Computed values

Cs4Pd2Te3Se (space group C2/m), Cm order with 0% unlike pairs by optB88-vdW -> average electron effective mass 0.62 m_e
RbKAg₂Te₂ (space group P3̄m1) by DFT-r2SCAN -> calculated band gap 0.91 eV